| Crystal | Symmetry | Method | Enthalpy of mixing ΔH_mix from the Pnma end members MgB₄ and CaB₄ [meV atom⁻¹] |
|---|---|---|---|
| B₈CaMg | Pmn2₁ | vdW-DF2 | 25.66 |